Formula & Symmetry & System & Theory & Remark & Result \\
\hline
Sr2IrN & P4/mmm & 193Ir Mössbauer spectrum & r²SCAN+rVV10 & - & quadrupolar splitting for Ir -8.76 mm/s; electric field gradient V$_{zz}$ at Ir -56.8 ×10²¹ V/m²; asymmetry parameter of the electric field gradient at Ir 0.00 \\
GeRhV & P4/nmm, #129 & - & r²SCAN + SOC & - & magnetocrystalline anisotropy constant -0.36 MJ/m³; magnetocrystalline anisotropy (MCA) -0.097 meV per magnetic atom \\
BaCuP & P63/mmc & holes & r²SCAN + SOC & The undoped crystal's own electrons and holes change the coefficient by 10 μV/K or more up to 10²⁰ per cm³ at 300 K, up to 10²¹ at 600 K and up to 10²¹ at 900 K, and the second set's often at heavier doping and lower temperature too. Those values, of which some even have their sign reversed, hang on the overlap, and on giving electrons and holes the same relaxation time. r2SCAN can close a real gap. HSE06 gives these bands no gap & Seebeck coefficient (1e+18 cm⁻³ doping, 900 K) 2 μV K⁻¹ \\
BiCu$_2$F$_6$ & P-1, #2 & - & r²SCAN+U & - & calculated electronic band gap 0.39 eV \\
Cr (100) (Im-3m) deposited on PdSe$_2$ (001) (Pbca) & - & - & r²SCAN+rVV10 with HSE06 band edges & this method failed a lab check: a barrier's change between two metals on one substrate & n-SBH 0.39 eV \\
NaBC$_6$H$_3$F$_5$ & P2$_1$, #4 & electrons as charge carriers & r²SCAN + SOC & - & Seebeck coefficient (1e+21 cm⁻³ doping, 900 K) -49 μV K⁻¹ \\
rhombohedral perovskite AlLaO$_3$ & - & Hf at the Al position adjacent to a vacant O site (Hf$_\text{Al}$–Va$_\text{O}$) & HSE & - & M$_{tot}$ (q = 0) 1 Bohr magnetons; M$_{tot}$ (q = -1) 2 Bohr magnetons \\
Au$_2$Ca$_3$Sn & P4/mmm, #123 & - & r²SCAN & - & electric field gradient V$_{zz}$ at Au 7.99 ×10²¹ V/m²; asymmetry parameter of the electric field gradient at Au 0.00; magnitude of the Au quadrupole coupling constant 106 MHz; highest Au NQR frequency 52.8 MHz \\
Au$_2$CsRb & Amm2, #38 & - & r²SCAN shifted to the HSE06 gap & - & calculated blueshift of the absorption onset from the bandgap 0.10 eV; energy at which direct absorption first reaches 10 per micrometre 1.43 eV \\
F$_6$Ge$_2$Mn & C2/c, #15 & - & r²SCAN + SOC & - & manganese orbital moment m$_{orb}$ for the [1 0 0.93] spin direction 0.001 Bohr magnetons; m$_{orb}$(Mn) for M ∥ b 0.002 Bohr magnetons \\
HfO2 & Pca21 & Mo on Hf's site, in the growth that favours it most & r²SCAN with HSE06 band edges & - & formation energy at the VBM for charge state -4 20.70 eV \\
MnRh$_3$ & Pm-3m, #221 & - & r²SCAN + SOC & - & orbital contribution to the Mn magnetic moment with spins oriented along the c axis 0.020 Bohr magnetons; orbital contribution to the Rh magnetic moment with spins oriented along the c axis -0.008 Bohr magnetons; m$_{orb}$(Mn) for M ∥ [110] 0.023 Bohr magnetons; m$_{orb}$(Rh) for M ∥ [110] 0.000 Bohr magnetons \\